Computed values

Cu3Co2Pt4 (C2/m); GAM (remark: doubtful: it includes the strain energy of another functional's geometry); energy of formation: 0.0 eV/atom
ordered Hf0.5Ti0.5N (001) surface (No. 141), 8.7 Å thick layer; PBEsol; work function: 2.4 eV